Calculated properties

We ran PBE on Cu2InAlO4 (space group Imm2) (-0.5% biaxial strain in the (100) plane) (remark: doubtful) and found that its hole effective mass (harmonic mean over directions) is 3.208 m₀.
When Ga₆Al₂Te₃Se₃S₂ (space group Pm) (at 6 GPa) is calculated with GLLB-SC, the hole effective mass (harmonic mean over directions) is 0.307 m₀.
When Na2O (space group Fm-3m) (+4.5% shear strain between [001] and [110]) is calculated with LDA (remark: doubtful), the hole effective mass (harmonic mean over directions) is 1.375 m₀.
We ran PBEsol on AlInScN₃ (space group P3m1) and found that its hole effective mass (harmonic mean over directions) is 0.698 m₀, its polycrystalline shear modulus in the Voigt-Reuss-Hill approximation is 127.2 GPa, its VRH-averaged elastic modulus E is 318.1 GPa, its C11 is 404.9 GPa and its C12 is 134.4 GPa.
We ran PBEsol on CO₂ (space group C2) (-4.5% biaxial strain in the (001) plane) (remark: doubtful) and found that its hole effective mass (harmonic mean over directions) is 3.464 m₀.
We ran PBE on Sn₂ZnMgO₆ (space group R3) and found that its hole effective mass (harmonic mean over directions) is 2.055 m₀.
When In4YSc3N8 (space group P3m1) (-1% biaxial strain in the (11-20) plane) is calculated with PBEsol, the hole effective mass (harmonic mean over directions) is 3.758 m₀, the strain energy per atom is 1.515 meV atom⁻¹ and the average in-plane stress (tensile positive) is -1.467 GPa.
We ran r2SCAN on Pb3SSeTe (space group P3m1) (remark: doubtful) and found that its hole effective mass (harmonic mean over directions) is 0.139 m₀.
We ran PBE on ZnMgSSe (space group P3m1) (on the lattice of CdZnSSe) and found that its hole effective mass (harmonic mean over directions) is 0.452 m₀.
When Mo₂WS₄Se₂ (space group Cm) (-0.75% uniaxial strain along [010]) is calculated with PBE+D3(BJ), the hole effective mass (harmonic mean over directions) is 0.754 m₀, the strain energy per atom is 0.717 meV atom⁻¹ and the σ (uniaxial, tension positive) is -1.592 GPa.
We ran PBEsol on VCu₂KSe₄ (space group Ama2) (remark: doubtful) and found that its hole effective mass (harmonic mean over directions) is 0.895 m₀.
We ran GLLB-SC on AlB₃N₄ (space group Pmm2) (at 3 GPa) (remark: doubtful) and found that its hole effective mass (harmonic mean over directions) is 1.262 m₀.
When a two-dimensional crystal of In₄Se₃S is calculated with PBE (remark: doubtful), the hole effective mass (harmonic mean over directions) is 2.851 m₀.
When hexagonal GaP is calculated with r²SCAN+D3(BJ)-ATM, the hole effective mass (harmonic mean over directions) is 0.288 m₀. In the lab, GaP (sphalerite, F-43m) shows a hole mass of 0.67 m_e.
We ran PBEsol+D3 on MgB₂Br₈ (space group P3̄m1) (remark: doubtful) and found that its hole effective mass (harmonic mean over directions) is 1.190 m₀.
We ran LDA on Sn₃N₄ (space group I4̄3d) (remark: doubtful: the gap is so narrow that the bands may be inverted) and found that its hole effective mass (harmonic mean over directions) is 1.698 m₀.
When ZrO2 (space group Pca21) (-1% biaxial strain in the (001) plane) is calculated with PBEsol, the hole effective mass (harmonic mean over directions) is 2.031 m₀, the strain energy per atom is 3.143 meV atom⁻¹ and the average in-plane stress (tensile positive) is -4.515 GPa.
We ran vdW-DF-C09 on K2PbSnIBr5 (space group Pmmm) and found that its hole effective mass (harmonic mean over directions) is 0.074 m₀.
When AlInSc₂N₄ (space group Cmmm) is calculated with LAK, the hole effective mass (harmonic mean over directions) is 0.372 m₀.
We ran GFN1-xTB (tight binding) on Mo₃WS₃Se₅ (space group P3m1) (-3% biaxial strain in the (0001) plane) (remark: doubtful: it relaxed to a cell whose proportions differ from the given one's by over 8%) and found that its hole effective mass (harmonic mean over directions) is 1.246 m₀, its strain energy per atom is 19.68 meV atom⁻¹ and its average in-plane stress (tensile positive) is -5.862 GPa.
We ran PBEsol on Ti2GeO6 (space group C222) (remark: doubtful) and found that its hole effective mass (harmonic mean over directions) is 2.279 m₀.
When In3Al2As5 (space group Cm) is calculated with r2SCAN, the hole effective mass (harmonic mean over directions) is 0.149 m₀.
We ran LDA on SiC (space group P6₃/mmc) and found that its hole effective mass (harmonic mean over directions) is 0.634 m₀. Experiment gives SiC (6H, P63mc) a hole mass of 1 m_e (p-type, Hall measurements).
We ran PBE+D3(BJ) on ZrPCl (space group P3m1) (remark: doubtful) and found that its hole effective mass (harmonic mean over directions) is 1.230 m₀.